DFT results

SiH3 adsorbed on the silicon-terminated (112) face of tetragonal MoSi2 already covered with 16.9 fluorine atoms per square nanometer, simulation cell of 1.24 nm² in the surface plane by r2SCAN+rVV10//rev-vdW-DF2 (remark: the same calculation in rev-vdW-DF2 missed its lab check on clean surfaces; the surface itself rearranges; the layer rearranges into a higher form than its reference, and a lower one may exist; the layer has a lower arrangement that the search missed; may include a further rebuilding of the surface) -> E_form using SiH4 gas and H2 gas as references 0.28 eV, adsorption energy relative to that on the clean surface (positive = destabilized) 1.13 eV
F-43m InSb host with selenium incorporated at 6.25% of the antimony lattice positions (9.0×10²⁰ cm⁻³), periodic impurity array (q = 0), undoped r2SCAN+rVV10 latt. params., w/o SOC by r2SCAN meta-GGA (remark: not checked against measurements) -> free-electron count per dopant 1
amorphous Ga2O3, O atom (bonded to 3 Ga; 2.74 Å from the defect) (the higher in coupling of 2 such) at interstitial H (charge -1; as H on metal; nearest metals Ga at 1.6 Å, Ga at 1.8 Å, Ga at 2.8 Å, Ga at 2.8 Å and Ga at 3.0 Å) by HSE06 on r2SCAN geometries (remark: such values missed their lab check; a learned potential made the glass; usually not the lowest form at this charge; includes a lasting rearrangement of the glass) -> ¹⁷O quadrupolar coupling constant C_Q 6.31 MHz
amorphous GaZnO_x (Ga/Zn = 2/1), O atom (bonded to 3 Ga and 1 Zn at 1.85 to 2.40 Å), defect-free, melt-quenched sample 3 by HSE06 on r2SCAN geometries (remark: such values missed their lab check; a learned potential made the glass) -> ¹⁷O quadrupolar coupling constant C_Q 3.73 MHz
In-doped MgZnO2 (Pmc2₁), 6.25% In_Mg, 1.3×10²¹ cm⁻³, chemically ordered alloy, periodic neutral impurities, r2SCAN lattice of the undoped host, spin-orbit coupling neglected by r2SCAN meta-GGA (remark: not checked against measurements) -> Fermi level relative to the conduction band minimum of the undoped host at the same electron concentration with a jellium background 1.101 eV
short-circuited metal-ferroelectric-metal capacitor with (001)-oriented Pca21 Hf0.5Zr0.5O2 and RuAl(110) electrodes, N = 8 cation planes, ordered alloy, CsCl-type RuAl electrodes strained to the film, abrupt, single domain, P zero in cubic fluorite, 1/2 extra H per outermost cation at the top interface, P pointing away from the bottom interface by PBEsol on r2SCAN+rVV10 geometries (remark: not checked against measurements; includes any change in the interface's reconstruction) -> hydrogenation energy of the interface relative to the stoichiometric one, referenced to H2 at 0 K, uncorrected -0.65 eV per H added
hydroxylated monoclinic ZrO2(001), with 7.5 bridging OH per nm², reaction O-H* + Ta(NtBu)(NEt2)3 → O-Ta(NtBu)(NEt2)2* + HNEt2 (first ligand exchange), 1.07 nm² cell by r2SCAN+rVV10 -> d(Ta-O) of the new bond, product 2.00 Å
saddle point for the gas-phase Mo(CH2CHCH2)4 + Si2H6 → MoH(CH2CHCH2)3 + CH2CHCH2SiH2SiH3 ligand-exchange reaction, along the singlet reaction coordinate by ωB97X-D3(BJ) -> breaking molybdenum–carbon bond distance 2.59 Å, Mayer bond order (MBO) of the Mo–C bond being broken 0.36, breaking silicon–hydrogen bond distance 1.67 Å, Mayer bond order (MBO) of the Si–H bond being broken 0.35, length of the forming Mo–H bond 1.71 Å, Mo–H Mayer bond order (forming bond) 0.53
a-In–Ga–Zn–O with cation ratio In:Ga:Zn = 3:2:1, In atom (bonded to 5 O at 2.04 to 2.33 Å), defect-free, melt-quenched sample 8 by r2SCAN meta-GGA (remark: such values missed their lab check, which had only other elements; a learned potential made the glass) -> nuclear quadrupole interaction constant C_Q(¹¹⁵In) -326 MHz, asymmetry parameter of the nuclear quadrupole interaction 0.37
V_O centre in the near-interface region of the Al2O3/4H-SiC(0001) system, a-Al2O3, 0.8 Å from interface 1 with the Si-terminated (0001) face of 4H-SiC by HSE06 hybrid DFT (remark: one site in one model; one charge is only metastable; the glass itself may hold the carrier; includes a wider rearrangement of the stack; this method missed its lab check) -> Fermi level above the 4H-SiC VBM at which charge states 0 and -2 have equal formation energy 3.56 eV
an adlayer of CH3CH(CH2)CH3 on Al/Cu-terminated θ-CuAl2(101), 1.41 nm² cell by RPBE//rev-vdW-DF2 (remark: not checked against measurements; at best metastable in rev-vdW-DF2; may be far too high, as forms that rebuild the surface were set aside) -> E_f per adsorbate at 7.1 nm⁻² (average, referenced to CH4(g) and H2(g)) 6.04 eV
polar orthorhombic (Pca2_1) HfO2, Y on 6.25% of cation sites, Gd on 6.25% of cation sites, compensating O vacancies on 3.12% of O sites, zero stress, one Hf28Y2Gd2O62 SQS supercell, best unconstrained minimum-energy path found for switching 32 f.u. by r2SCAN+rVV10 (remark: not checked against measurements) -> polarisation switching barrier 37.5 meV per formula unit
V at the Σ11 (113)[1-10] symmetric tilt grain boundary in fcc Rh, one solute atom per 0.84 nm² by RPBE (remark: only its sign in r2SCAN was checked against measurements) -> effect of solute on work of separation, per solute atom, Rice-Wang (positive = cohesion-enhancing, negative = embrittling), ground-state solute site on either fracture surface -0.08 eV
C interstitial near the SiO2/4H-SiC(1-100) interface, 0.6 Å deep in a-SiO2 from interface 2, 1 O + 1 Si bonded in charge state +2, 3 Si bonded in charge state -2 by r2SCAN meta-GGA (remark: one site in one model; shallow levels aren't counted; includes a wider rearrangement of the stack) -> stable charge state at the VBM of 4H-SiC 1 e, stable charge q for a Fermi energy at the 4H-SiC conduction-band edge -1 e
AlN, N-site C (CN), orientationally averaged, 1×10²⁰ cm⁻³ defects in the +5 charge state, C displaced on relaxation into an interstitial–vacancy-like pair, without phonon–carrier scattering by PBEsol (partly with r2SCAN force constants) + T-matrix and Boltzmann transport (remark: the same calculation in r2SCAN missed its lab check on dopants that give free carriers; the defect's scattering is probably a little low) -> lattice thermal conductivity at 300 K with a boundary scattering length of 20 nm 19.5 W/(m·K), lattice thermal conductivity at 300 K with a boundary scattering length of 100 nm 32.1 W/(m·K), lattice thermal conductivity at 300 K with a boundary scattering length of 1000 nm 49.5 W/(m·K)
diamond cubic Si in Fd-3m, Pt on Si's site next to S on Si's site, charge -1, spin 1/2, about Cs symmetry, nucleus: Si with 1 S at 2.20 Å and 3 Si at 2.32 to 2.39 Å, 3.73 Å from the atom with the most spin, mean of 2 alike by r2SCAN on HSE06 geometries (remark: this charge is never the stable one) -> atomic spin population (Voronoi partitioning) 0.011 electrons
amorphous In2O3 (a-In2O3), In atom (bonded to 5 O; 3.37 Å from the defect) at an O vacancy holding one H (charge +1; as H on metal; the missing O was bonded to 4 In; nearest metals In at 1.9 Å, In at 2.2 Å, In at 2.2 Å, In at 2.7 Å and In at 3.4 Å) by HSE06 on r2SCAN geometries (remark: such values missed their lab check, which had only other elements; a learned potential made the glass) -> nuclear quadrupole interaction constant C_Q(¹¹⁵In) 345 MHz
adsorbate-free β-Si3N4(0001), N atom (bonded to N and O) of intact adsorbed N2O, coverage = 0.67/nm2 by r2SCAN ΔSCF on r2SCAN+rVV10 geometries (remark: its lab check passed, but had no case like this; the surface is metastable, as it has a lower form) -> initial-state term of ΔE_B(N 1s) relative to the substrate line 4.19 eV
surface reaction NH3(ads) + F(ads) → NH2(ads) + HF(ads) on Co/Si-terminated CoSi2(110) by optB88-vdW//rev-vdW-DF2 (remark: not checked against measurements) -> ΔE_r (each adsorbed species calculated separately) 1.03 eV
Mo(110) covered by a half-monolayer O adlayer in threefold hollows, (2×1) periodicity, one impact of a neutral 35 eV Ar atom, normal incidence, aimed 0.1 Å from the highest Mo atom, on a line passing 1.77 Å from an O 1.1 Å above the top and 1.78 Å from an O 1.1 Å above the top, slab at 0 K by r2SCAN meta-GGA (remark: not checked against measurements; one trajectory, not a mean) -> lasting change in total energy on going from the undisturbed target and free incident particle to the relaxed target plus any departed particles at rest 0.43 eV
diffusion of subsurface O toward the Si-terminated tetragonal WSi2(112) surface, θ_O = 4.8 nm⁻² (4 atoms/cell), least-bound atom, IS: lowest minimum at depth 2.15–4.3 Å, FS: lowest subsurface minimum at depth ≤ 2.15 Å, rest of the adlayer still adsorbed by RPBE + harmonic transition-state theory on rescaled rev-vdW-DF2 geometries and vibrations (remark: not checked against measurements; a lower route may have been missed) -> log10 k (k in s⁻¹) at 200 °C 5.6, log10 k (k in s⁻¹) at 300 °C 7.0, log10 k (k in s⁻¹) at 400 °C 7.9
β-Ga2O3 (C2/m) with As on 4.17% of the Ga sites (1.6×10²¹ cm⁻³), periodic array of neutral dopants, site beside 6 O, at the undoped r2SCAN lattice, site symmetry m, no spin-orbit coupling by r2SCAN meta-GGA (remark: not checked against measurements; another form is close in energy, and other methods may prefer it) -> zone-folding-corrected conduction-band group velocity relative to the undoped band's, at the Fermi level that one electron per dopant would give 0.95, conduction-band spectral weight after unfolding, at the energy one electron per impurity atom would reach 88 %, As contribution to the conduction band at the energy reached by filling it with one electron per dopant 1.9 %, host CB weight on the substitution site before doping (at E_F for one electron per dopant) 2.0 %
one Mo adatom at the triangular-microfaceted B step of the Mg(0001) surface by transition-state theory on PBEsol with r2SCAN+rVV10's prefactor (remark: the same calculation in r2SCAN+rVV10 missed its lab check on barriers; the adatom is metastable, as it's lower once it enters or rearranges the surface; functionals disagree on its spin) -> Γ_edge per path for hops along the step foot at 25 °C 3.1e+09 s⁻¹, Γ_edge per path for hops along the step foot at 100 °C 1.1e+10 s⁻¹, Γ_edge per path for hops along the step foot at 250 °C 4.4e+10 s⁻¹
reaction Ir(EtCp)(chd)* → Ir(chd)* + (EtCp)* on Ir(111) precovered with 5.6 CO per nm², 1.61 nm² cell, chd: 1,3-cyclohexadiene by rev-vdW-DF2 (remark: this method missed its lab check on clean surfaces' barriers; any barrier to entering the layer is left out; DFT didn't follow the whole path; the saddle is mainly another motion than the bond's breaking) -> transition-state energy relative to the gas-phase reactant -0.65 eV